DFT results

We ran hybrid DFT (HSE06) on a neutral missing Ba atom (13-fold site) in Ba₂S (P4/nmm) (cell size N_atoms = 24) and found that its DOS near EF (about ±0.4 eV) is 0.697 states/eV per atom.
When CrNbTe₅ (P2₁/m) is calculated with hybrid DFT (HSE06), the DOS near EF (about ±0.4 eV) is 0.173 states/eV per atom, the spin polarisation near the Fermi level is 16.15 % and the largest atomic spin magnetic moment is 3.271 μ_B.
When Ti2Mo (I4/mmm) is calculated with DFT (r2SCAN), the DOS near EF (about ±0.4 eV) is 1.434 states/eV per atom.
We ran r2SCAN+rVV10 on W₂Ta₆SeSTe₁₄ (Pm) (remark: doubtful: the cells may differ in a second way, such as a distortion that only some of them made, so their differences needn't come from the stated change) and found that its DOS near EF (about ±0.4 eV) is 0.499 states/eV per atom and its mixing energy relative to Ta₃WSeTe₇ and Ta₃WSTe₇ in the R3m structure is -4.465 meV/atom.
When Al substituting for Ge in MgYGe (I4/mmm) (1 in 10) is calculated with DFT (r2SCAN), the DOS near EF (about ±0.4 eV) is 0.356 states/eV per atom.
When Ag substituting for Mg (next to 1 Bi, 1 In and 10 Mg) in Mg14InBi (P-6m2) (1 in 42) is calculated with DFT (r2SCAN) (remark: doubtful), the DOS near EF (about ±0.4 eV) is 0.373 states/eV per atom.
We ran DFT (r2SCAN) on Mn substituting for Hf in Hf2Ta3Nb3C8 (C2/m) (1 in 4) and found that its DOS near EF (about ±0.4 eV) is 0.350 states/eV per atom, its spin polarisation near the Fermi level is 14.37 %, its net μ_spin per cell is 3.727 μ_B and its largest atomic spin magnetic moment is 3.539 μ_B.
We ran DFT (r2SCAN) on Sr₃BaSi₈ (P3̄m1) and found that its DOS near EF (about ±0.4 eV) is 0.197 states/eV per atom, its arithmetic mean of the Voigt and Reuss shear moduli is 42.56 GPa, its E_Hill is 103.3 GPa, its second-order elastic constant C11 is 138.5 GPa, its second-order elastic constant C12 is 38.81 GPa and its second-order elastic constant C13 is 29.46 GPa.
We ran hybrid DFT (HSE06) on a neutral missing Pt atom (site 2 of 4) in CuPt₂ (P1̄) (cell size N_atoms = 36) and found that its DOS near EF (about ±0.4 eV) is 0.548 states/eV per atom.
We ran DFT (r2SCAN) on a neutral H interstitial defect in ZrHf₅C₆ (P3̄m1) (cell size N_atoms = 36) and found that its DOS near EF (about ±0.4 eV) is 0.122 states/eV per atom.
We ran GFN1-xTB (tight binding) on 1T-NbSe2 (P-3m1) and found that its DOS near EF (about ±0.4 eV) is 1.026 states/eV per atom.
We ran HISS on Hf5C3Sn2 (C2/m) and found that its DOS near EF (about ±0.4 eV) is 0.220 states/eV per atom.
When Cu₂SrO₃ (Pmmn) is calculated with SOGGA, the DOS near EF (about ±0.4 eV) is 0.300 states/eV per atom.
We ran AM05 on a neutral H interstitial in Nb4VN5 (P-6m2) (40-atom cell) and found that its DOS near EF (about ±0.4 eV) is 0.173 states/eV per atom.
When a neutral Ti-on-Pt antisite (site 1 of 4) in TiPt9Pd2 (P4/mmm) (24-atom cell) is calculated with DFT (r2SCAN), the DOS near EF (about ±0.4 eV) is 1.064 states/eV per atom.
We ran rev-vdW-DF2 on La₈P₄Se₃ (C2/m) and found that its DOS near EF (about ±0.4 eV) is 0.609 states/eV per atom.
We ran HSE06+D3(BJ) on a neutral missing S atom (site 1 of 7) in W₂Nb₂S₇Te (P1) (cell size N_atoms = 24) and found that its DOS near EF (about ±0.4 eV) is 0.230 states/eV per atom.
We ran DFT (PBEsol) on In₄Au₄AgNi₇ (P4̄3m) and found that its DOS near EF (about ±0.4 eV) is 0.600 states/eV per atom.
When Cu substituting for Ni in LaNi2Al5 (Immm) (1 in 8) is calculated with r2SCAN+rVV10, the DOS near EF (about ±0.4 eV) is 0.318 states/eV per atom.
We ran OFR2 on Pt substituting for Pd (12-fold site) in Pd₃SrSi (C2/m) (substituted fraction x = 1/18) and found that its DOS near EF (about ±0.4 eV) is 0.397 states/eV per atom.
When P substituting for Si in La₄SiAs₂Se (P2/m) (12.5% P substitution) is calculated with DFT (r2SCAN) (remark: doubtful: the average over energy may be far from the value at the Fermi level itself, and can even change the other way), the DOS near EF (about ±0.4 eV) is 0.225 states/eV per atom.
We ran hybrid DFT (HSE06) on Lu substituting for Nb in Nb3Ir (Pm-3n) (2.08% Lu) and found that its DOS near EF (about ±0.4 eV) is 0.423 states/eV per atom.
When Pt₅Rh₆Ta (Cmmm) is calculated with DFT-LDA, the DOS near EF (about ±0.4 eV) is 1.186 states/eV per atom.
We ran DFT (PBEsol) on Au substituting for Pd in Zn₆PdCo (P4/mmm) (substituted fraction x = 1/4) and found that its DOS near EF (about ±0.4 eV) is 0.509 states/eV per atom.